PBEsol predicts that Si$_{6}$CN$_{7}$ (space group P1, #1) (mid pair) has a minimum C–C separation of 3.443 Å.